First-principles data

HCOOH* → HCO* + OH* elementary step on iridium (111) with 1.9 acac ligands per square nanometre, 1.61 nm² cell, acac: acetylacetonate by RPBE//rev-vdW-DF2 (remark: not checked against measurements) => reaction energy (each species adsorbed separately) 0.16 eV